Calculated properties

Lu<sub>4</sub>Pt<sub>3</sub> (space group P4/mmm) / DFT-r2SCAN / solar absorptance of a flat surface: 37 % / −ε<sub>1</sub>/ε<sub>2</sub> at 633 nm: 0.72 / optical reflectivity at a wavelength of 633 nm: 65 % / luminous transmittance in daylight (10 nm film): 43 %
RuIrBe<sub>2</sub> (space group Fm-3m) / DFT-r2SCAN / solar absorptance of a flat surface: 14 % / −ε<sub>1</sub>/ε<sub>2</sub> at 633 nm: 5.14 / optical reflectivity at a wavelength of 633 nm: 93 % / luminous transmittance in daylight (10 nm film): 46 % / polarised reflectance contrast ΔR at 633 nm: 0 points / ratio of the second-largest to the largest principal plasma energy: 1
Sc6Rh4Sn (space group P-6m2) / DFT-r2SCAN / solar absorptance of a flat surface: 48 % / −ε<sub>1</sub>/ε<sub>2</sub> at 633 nm: 0.00 / optical reflectivity at a wavelength of 633 nm: 46 % / luminous transmittance in daylight (10 nm film): 27 % / polarised reflectance contrast ΔR at 633 nm: 4 points / ⟨ε<sub>2</sub>^inter⟩ (λ = 800–2500 nm): 32.8
BaAl<sub>2</sub>Ge<sub>2</sub> (space group I4/mmm) / DFT-r2SCAN / solar absorptance of a flat surface: 58 % / −ε<sub>1</sub>/ε<sub>2</sub> at 532 nm: 0.00 / optical reflectivity at a wavelength of 532 nm: 48 % / luminous transmittance in daylight (10 nm film): 26 % / polarised reflectance contrast ΔR at 532 nm: 4 points
PbBi2Te2 (space group P-3m1), wavelength: 350, thickness: 10 / DFT-PBEsol / solar absorptance of a flat surface: 27 % / luminous transmittance in daylight (10 nm film): 10 % / width of the photon-energy interval showing hyperbolic behaviour: 0.00 eV / polarised reflectance contrast ΔR at 350 nm: 1 points
PdTeSe (space group P-3m1) / r²SCAN+rVV10 / solar absorptance of a flat surface: 26 % / −ε<sub>1</sub>/ε<sub>2</sub> at 633 nm: 0.82 / optical reflectivity at a wavelength of 633 nm: 75 % / luminous transmittance in daylight (10 nm film): 20 % / polarised reflectance contrast ΔR at 633 nm: 9 points / ⟨ε<sub>2</sub>^inter⟩ (λ = 800–2500 nm): 54.2
LuCoGa<sub>5</sub> (space group P4/mmm) / DFT-r2SCAN / solar absorptance of a flat surface: 42 % / −ε<sub>1</sub>/ε<sub>2</sub> at 633 nm: 0.00 / optical reflectivity at a wavelength of 633 nm: 51 % / luminous transmittance in daylight (10 nm film): 17 %
Mg<sub>2</sub>Pt<sub>3</sub>ZnSn<sub>3</sub> (space group I-4m2) / r²SCAN+rVV10 / solar absorptance of a flat surface: 23 %
LiCaAl (space group Imma) / DFT-r2SCAN / solar absorptance of a flat surface: 32 % / −ε<sub>1</sub>/ε<sub>2</sub> at 300 nm: 0.53 / optical reflectivity at a wavelength of 300 nm: 47 % / luminous transmittance in daylight (10 nm film): 40 % / polarised reflectance contrast ΔR at 300 nm: 12 points
FeB-type YNi (space group Pnma) / DFT-r2SCAN / solar absorptance of a flat surface: 39 % / −ε<sub>1</sub>/ε<sub>2</sub> at 633 nm: 0.19 / optical reflectivity at a wavelength of 633 nm: 59 % / luminous transmittance in daylight (10 nm film): 23 % / polarised reflectance contrast ΔR at 633 nm: 4 points / ⟨ε<sub>2</sub>^inter⟩ (λ = 800–2500 nm): 39.5
delta-molybdenum mononitride (space group P6<sub>3</sub>mc) / DFT-r2SCAN / solar absorptance of a flat surface: 39 % / luminous transmittance in daylight (200 nm film): 0.0 % / ratio of the second-largest to the largest principal plasma energy: 0.94 / optical reflectivity at a wavelength of 555 nm: 52 % / −ε<sub>1</sub>/ε<sub>2</sub> at 555 nm: 0.00 / polarised reflectance contrast ΔR at 555 nm: 6 points
Mg6IrAl2 (space group P-62m) / DFT-r2SCAN / solar absorptance of a flat surface: 26 % / −ε<sub>1</sub>/ε<sub>2</sub> at 532 nm: 0.63 / optical reflectivity at a wavelength of 532 nm: 67 % / luminous transmittance in daylight (10 nm film): 19 %
BaPt<sub>2</sub>B<sub>2</sub> (space group I4/mmm) / DFT-r2SCAN / solar absorptance of a flat surface: 51 % / −ε<sub>1</sub>/ε<sub>2</sub> at 633 nm: 0.00 / optical reflectivity at a wavelength of 633 nm: 46 % / luminous transmittance in daylight (10 nm film): 32 % / polarised reflectance contrast ΔR at 633 nm: 10 points
Heusler LuAu<sub>2</sub>In / DFT-r2SCAN / solar absorptance of a flat surface: 25 % / −ε<sub>1</sub>/ε<sub>2</sub> at 633 nm: 1.93 / optical reflectivity at a wavelength of 633 nm: 83 % / luminous transmittance in daylight (10 nm film): 36 %
MgIn<sub>2</sub> (space group I4/mmm) / DFT-r2SCAN / solar absorptance of a flat surface: 12 % / −ε<sub>1</sub>/ε<sub>2</sub> at 633 nm: 2.47 / optical reflectivity at a wavelength of 633 nm: 90 % / luminous transmittance in daylight (10 nm film): 14 % / polarised reflectance contrast ΔR at 633 nm: 5 points / ratio of the second-largest to the largest principal plasma energy: 1
SrIn<sub>3</sub>Sn<sub>2</sub> (space group Cmmm) / DFT-r2SCAN / solar absorptance of a flat surface: 22 % / −ε<sub>1</sub>/ε<sub>2</sub> at 633 nm: 1.08 / optical reflectivity at a wavelength of 633 nm: 78 % / luminous transmittance in daylight (10 nm film): 18 %
tetragonal molybdenum disilicide / r²SCAN+rVV10 / solar absorptance of a flat surface: 56 % / −ε<sub>1</sub>/ε<sub>2</sub> at 1550 nm: 0.00 / optical reflectivity at a wavelength of 1550 nm: 36 % / polarised reflectance contrast ΔR at 1550 nm: 3 points
Ta<sub>3</sub>Si<sub>2</sub> (space group P4/mbm) / DFT-r2SCAN / solar absorptance of a flat surface: 42 % / −ε<sub>1</sub>/ε<sub>2</sub> at 633 nm: 0.03 / optical reflectivity at a wavelength of 633 nm: 56 % / polarised reflectance contrast ΔR at 633 nm: 0 points / ratio of the second-largest to the largest principal plasma energy: 1
NiAs-type titanium monoantimonide (space group P6<sub>3</sub>/mmc) / DFT-r2SCAN / solar absorptance of a flat surface: 52 % / −ε<sub>1</sub>/ε<sub>2</sub> at 633 nm: 0.00 / optical reflectivity at a wavelength of 633 nm: 46 % / luminous transmittance in daylight (10 nm film): 24 %
MgMo2Pt (space group F-43m) / DFT-r2SCAN / solar absorptance of a flat surface: 38 % / −ε<sub>1</sub>/ε<sub>2</sub> at 633 nm: 0.00 / optical reflectivity at a wavelength of 633 nm: 55 % / luminous transmittance in daylight (10 nm film): 15 %
Pd<sub>3</sub>Ge (space group Pbam), wavelength: 800, thickness: 10 / DFT-r2SCAN / solar absorptance of a flat surface: 38 % / luminous transmittance in daylight (10 nm film): 26 % / width of the photon-energy interval showing hyperbolic behaviour: 0.00 eV / polarised reflectance contrast ΔR at 800 nm: 1 points
Lu2MgCd3 (space group Pmm2) / r²SCAN+rVV10 / solar absorptance of a flat surface: 37 % / −ε<sub>1</sub>/ε<sub>2</sub> at 633 nm: 0.74 / optical reflectivity at a wavelength of 633 nm: 59 % / luminous transmittance in daylight (10 nm film): 40 % / polarised reflectance contrast ΔR at 633 nm: 26 points
Mg<sub>2</sub>AgGa (space group Fm-3m) / DFT-r2SCAN / solar absorptance of a flat surface: 19 % / −ε<sub>1</sub>/ε<sub>2</sub> at 250 nm: 2.25 / optical reflectivity at a wavelength of 250 nm: 74 % / luminous transmittance in daylight (10 nm film): 24 %
CaZn (space group Pm-3m) / DFT-r2SCAN / solar absorptance of a flat surface: 30 % / −ε<sub>1</sub>/ε<sub>2</sub> at 250 nm: 0.77 / optical reflectivity at a wavelength of 250 nm: 51 % / luminous transmittance in daylight (10 nm film): 37 %